Task: estimate the r2SCAN meta-GGA result for CaCr$_{2}$Se$_{4}$ in P2/m, No. 10.
Answer: heat of formation -1.23 eV/atom

Q: What does r2SCAN meta-GGA give for AgBiS$_{2}$ (silver bismuth sulphide) in R$\bar{3}$m, No. 166?
A: The heat of formation is -0.31 eV/atom.
As measured, AgBiS2 (phase not stated) has a formation enthalpy of -118.6 kJ/mol (298 K, EMF).

Task: estimate the r2SCAN meta-GGA result for SrZr(PO4)2 in P-1.
Answer: heat of formation -3.06 eV/atom

Q: What does r2SCAN+rVV10 give for CaPbTe2 in R-3m?
A: The heat of formation is -1.18 eV/atom.

Task: estimate the HSE06 hybrid DFT result for R-diniobium pentoxide.
Answer: heat of formation -2.75 eV/atom
In experiments on Nb2O5 (phase not stated), the formation enthalpy is -455.2 kcal/mol (298 K, combustion calorimetry).

Task: estimate the r2SCAN meta-GGA result for Dy$_{3}$NiGaSe$_{7}$ in P6$_{3}$, No. 173.
Answer: heat of formation -1.56 eV/atom

Q: What does r2SCAN meta-GGA give for β-dialuminium titanium pentaoxide?
A: The heat of formation is -3.29 eV/atom.
As measured, Al2TiO5 (Cmcm) has a formation enthalpy of -2625.5 kJ/mol (298 K).

Task: estimate the r2SCAN meta-GGA result for MnNi$_{4}$Ga$_{3}$ in R$\bar{3}$m, No. 166.
Answer: heat of formation -0.37 eV/atom

Q: What does r2SCAN meta-GGA give for YCu$_{4}$Al$_{8}$ in I4/mmm, No. 139?
A: The heat of formation is -0.34 eV/atom.

Task: estimate the r2SCAN meta-GGA result for Ruddlesden-Popper Sr$_{4}$Fe$_{3}$O$_{10}$.
Answer: heat of formation -2.39 eV/atom

Q: What does r2SCAN meta-GGA give for Ba$_{2}$AgInO$_{4}$ in P4/mmm, No. 123?
A: The heat of formation is -2.06 eV/atom.

Q: What does HSE06 hybrid DFT give for LaPS in Pnma, No. 62?
A: The heat of formation is -1.85 eV/atom.

Task: estimate the r2SCAN meta-GGA result for BaSrInSbO6 in F-43m.
Answer: heat of formation -2.39 eV/atom

Q: What does r2SCAN+rVV10 give for SnGeSe2 in Pmc21?
A: The heat of formation is -0.34 eV/atom.

Q: What does r2SCAN+rVV10 give for LiVP$_{2}$Se$_{6}$ in C2, No. 5?
A: The heat of formation is -0.59 eV/atom.

Q: What does r2SCAN meta-GGA give for Ca4AsBr5 in Cmmm, orthorhombic?
A: The heat of formation is -2.11 eV/atom.